When IrY2Zn [P21/m] is calculated with r2SCAN, the principal component of the electric field gradient at the zinc site is 6.30 ×10²¹ V/m², the Zn-site field-gradient asymmetry parameter is 0.49, the Zn quadrupolar coupling constant CQ (absolute value) is 18.6 MHz and the Zn NQR frequency ν_NQR (highest line) is 5.34 MHz.
When Bi2Mg2Pb [P-3m1] is calculated with r2SCAN+rVV10, the principal component of the electric field gradient at the bismuth site is 3.72 ×10²¹ V/m², the Bi-site field-gradient asymmetry parameter is 0.00, the Bi quadrupolar coupling constant CQ (absolute value) is 37.9 MHz and the Bi NQR frequency ν_NQR (highest line) is 6.32 MHz.
We ran r2SCAN+rVV10 on AgBr2Cs4I [P2/m] and found that its principal component of the electric field gradient at the silver site is 0.56 ×10²¹ V/m², its Ag-site field-gradient asymmetry parameter is 0.18, its principal component of the electric field gradient at the iodine site is 1.32 ×10²¹ V/m², its I-site field-gradient asymmetry parameter is 0.46, its I quadrupolar coupling constant CQ (absolute value) is 22.0 MHz and its I NQR frequency ν_NQR (highest line) is 6.34 MHz.
We ran r2SCAN on BaSr2In9 [R-3m] and found that its principal component of the electric field gradient at the barium site is 3.67 ×10²¹ V/m², its Ba-site field-gradient asymmetry parameter is 0.00, its Ba quadrupolar coupling constant CQ (absolute value) is 20.9 MHz, its Ba NQR frequency ν_NQR (highest line) is 10.5 MHz, its principal component of the electric field gradient at the strontium site is 0.78 ×10²¹ V/m² and its Sr-site field-gradient asymmetry parameter is 0.00.
We ran r2SCAN on AgSbSe2 [R-3m] and found that its principal component of the electric field gradient at the selenium site is 0.35 ×10²¹ V/m² and its Se-site field-gradient asymmetry parameter is 0.00.
We ran r2SCAN+U on CaMn2Cm2Ti2O12 [P1] and found that its principal component of the electric field gradient at the calcium site is 1.49 ×10²¹ V/m², its Ca-site field-gradient asymmetry parameter is 0.93, its Ca quadrupolar coupling constant CQ (absolute value) is 1.47 MHz and its Ca NQR frequency ν_NQR (highest line) is 0.286 MHz.
When AlNb5Sn2 [I4/mcm] is calculated with r2SCAN, the principal component of the electric field gradient at the aluminum site is 0.77 ×10²¹ V/m², the Al-site field-gradient asymmetry parameter is 0.00, the Al quadrupolar coupling constant CQ (absolute value) is 2.73 MHz, the Al NQR frequency ν_NQR (highest line) is 0.820 MHz, the principal component of the electric field gradient at the tin site is 10.7 ×10²¹ V/m² and the Sn-site field-gradient asymmetry parameter is 0.01.
When AgPd6W [P4/mmm] is calculated with r2SCAN, the principal component of the electric field gradient at the tungsten site is -1.22 ×10²¹ V/m², the W-site field-gradient asymmetry parameter is 0.00, the principal component of the electric field gradient at the silver site is 2.72 ×10²¹ V/m² and the Ag-site field-gradient asymmetry parameter is 0.00.
When Au4MgSc5 [P4/mmm] is calculated with r2SCAN, the principal component of the electric field gradient at the magnesium site is 0.89 ×10²¹ V/m², the Mg-site field-gradient asymmetry parameter is 0.00, the Mg quadrupolar coupling constant CQ (absolute value) is 4.27 MHz and the Mg NQR frequency ν_NQR (highest line) is 1.28 MHz.
When AgCl4CsMn [P21/m] is calculated with r2SCAN+U+rVV10, the principal component of the electric field gradient at the cesium site is -2.67 ×10²¹ V/m², the Cs-site field-gradient asymmetry parameter is 0.20, the Cs quadrupolar coupling constant CQ (absolute value) is 0.222 MHz, the Cs NQR frequency ν_NQR (highest line) is 0.047 MHz, the principal component of the electric field gradient at the silver site is -3.73 ×10²¹ V/m² and the Ag-site field-gradient asymmetry parameter is 0.97.
When NaAgSrBr4 [Imma] is calculated with r2SCAN+rVV10, the principal component of the electric field gradient at the sodium site is 0.25 ×10²¹ V/m², the Na-site field-gradient asymmetry parameter is 0.36, the Na quadrupolar coupling constant CQ (absolute value) is 0.640 MHz, the Na NQR frequency ν_NQR (highest line) is 0.327 MHz, the principal component of the electric field gradient at the silver site is -5.40 ×10²¹ V/m² and the Ag-site field-gradient asymmetry parameter is 0.28.
We ran r2SCAN on Ga3GeY2 [Pmm2] and found that its principal component of the electric field gradient at the germanium site is -4.95 ×10²¹ V/m², its Ge-site field-gradient asymmetry parameter is 0.31, its Ge quadrupolar coupling constant CQ (absolute value) is 23.5 MHz and its Ge NQR frequency ν_NQR (highest line) is 3.88 MHz.
When C8H3ClN4S4 [P21/c] is calculated with r2SCAN+rVV10, the principal component of the electric field gradient at the chlorine site is 35.8 ×10²¹ V/m², the Cl-site field-gradient asymmetry parameter is 0.20, the Cl quadrupolar coupling constant CQ (absolute value) is 70.7 MHz and the Cl NQR frequency ν_NQR (highest line) is 35.6 MHz.
We ran r2SCAN+rVV10 on Ag2AsBaBi [P4/nmm] and found that its principal component of the electric field gradient at the barium site is 3.80 ×10²¹ V/m², its Ba-site field-gradient asymmetry parameter is 0.00, its Ba quadrupolar coupling constant CQ (absolute value) is 21.7 MHz, its Ba NQR frequency ν_NQR (highest line) is 10.8 MHz, its principal component of the electric field gradient at the bismuth site is -56.9 ×10²¹ V/m² and its Bi-site field-gradient asymmetry parameter is 0.00.
When Ba2Pd6SiP [R-3m] is calculated with r2SCAN, the principal component of the electric field gradient at the phosphorus site is 0.99 ×10²¹ V/m² and the P-site field-gradient asymmetry parameter is 0.00.
When Mn3Rh4Zr [Im-3m] is calculated with r2SCAN, the principal component of the electric field gradient at the zirconium site is 0.00 ×10²¹ V/m², the principal component of the electric field gradient at the manganese site is 0.59 ×10²¹ V/m², the Mn-site field-gradient asymmetry parameter is 0.00, the Mn quadrupolar coupling constant CQ (absolute value) is 4.69 MHz, the Mn NQR frequency ν_NQR (highest line) is 1.41 MHz and the principal component of the electric field gradient at the rhodium site is 8.41 ×10²¹ V/m².
When FeNi6V2 [C2/m] is calculated with r2SCAN, the principal component of the electric field gradient at the vanadium site is 0.44 ×10²¹ V/m², the V-site field-gradient asymmetry parameter is 0.39, the V quadrupolar coupling constant CQ (absolute value) is 0.549 MHz, the V NQR frequency ν_NQR (highest line) is 0.116 MHz, the principal component of the electric field gradient at the iron site is 0.96 ×10²¹ V/m² and the Fe-site field-gradient asymmetry parameter is 0.67.
When GeRu2SiTh [I4mm] is calculated with r2SCAN, the principal component of the electric field gradient at the thorium site is -34.3 ×10²¹ V/m², the Th-site field-gradient asymmetry parameter is 0.00, the Th quadrupolar coupling constant CQ (absolute value) is 2578 MHz, the Th NQR frequency ν_NQR (highest line) is 774 MHz, the principal component of the electric field gradient at the ruthenium site is -1.78 ×10²¹ V/m² and the Ru-site field-gradient asymmetry parameter is 0.75.
When MgNiF4 [I41md] is calculated with r2SCAN+U, the principal component of the electric field gradient at the magnesium site is 0.62 ×10²¹ V/m², the Mg-site field-gradient asymmetry parameter is 0.29, the Mg quadrupolar coupling constant CQ (absolute value) is 2.97 MHz, the Mg NQR frequency ν_NQR (highest line) is 0.877 MHz, the principal component of the electric field gradient at the nickel site is -1.06 ×10²¹ V/m² and the Ni-site field-gradient asymmetry parameter is 0.11.
When LaSi3Ta [P63/mmc] is calculated with r2SCAN, the principal component of the electric field gradient at the lanthanum site is 0.94 ×10²¹ V/m², the La-site field-gradient asymmetry parameter is 0.00, the La quadrupolar coupling constant CQ (absolute value) is 4.70 MHz, the La NQR frequency ν_NQR (highest line) is 1.01 MHz, the principal component of the electric field gradient at the tantalum site is -17.6 ×10²¹ V/m² and the Ta-site field-gradient asymmetry parameter is 0.00.
We ran r2SCAN on AlHfSi [Cmcm] and found that its principal component of the electric field gradient at the hafnium site is 9.30 ×10²¹ V/m², its Hf-site field-gradient asymmetry parameter is 0.32, its Hf quadrupolar coupling constant CQ (absolute value) is 758 MHz, its Hf NQR frequency ν_NQR (highest line) is 161 MHz, its principal component of the electric field gradient at the aluminum site is -1.31 ×10²¹ V/m² and its Al-site field-gradient asymmetry parameter is 0.30.
When IrPdP [P4/nmm] is calculated with r2SCAN, the principal component of the electric field gradient at the phosphorus site is -4.44 ×10²¹ V/m² and the P-site field-gradient asymmetry parameter is 0.00.
When Ti5P3 [P63/mcm] is calculated with r2SCAN, the principal component of the electric field gradient at the phosphorus site is 2.86 ×10²¹ V/m² and the P-site field-gradient asymmetry parameter is 0.56.
When LaPdSb [P63/mmc] is calculated with r2SCAN+rVV10, the principal component of the electric field gradient at the palladium site is 14.9 ×10²¹ V/m², the Pd-site field-gradient asymmetry parameter is 0.00, the Pd quadrupolar coupling constant CQ (absolute value) is 238 MHz, the Pd NQR frequency ν_NQR (highest line) is 71.5 MHz, the principal component of the electric field gradient at the antimony site is -9.71 ×10²¹ V/m² and the Sb-site field-gradient asymmetry parameter is 0.00.